Simulation summary

crystal; symmetry; theory; formation energy [eV per atom]
CdGeIn2O6; R-3; PBEsol+D3; -1.5